Computed values

compound	system	method	remark	initial-state O 1s binding-energy shift (relative to its element's mean in the defect-free film) [eV]	initial-state O 1s binding-energy shift (relative to the same atom without the defect) [eV]
low-density a-InGaZnO$_{4}$ (ρ = 5.53 g/cm³)	O atom (bonded to 2 In and 2 Zn; 3.96 Å from the defect) at interstitial H (charge +1; as a hydroxyl; nearest metals In at 2.6 Å, In at 2.6 Å, Ga at 2.8 Å, Zn at 3.1 Å and In at 3.1 Å)	DFT-r2SCAN	not checked against measurements; a learned potential made the glass; includes a lasting rearrangement of the glass; without the cell's charged background, about 0.2 eV higher per unit of positive charge; with the core hole its sign may differ	0.29	0.00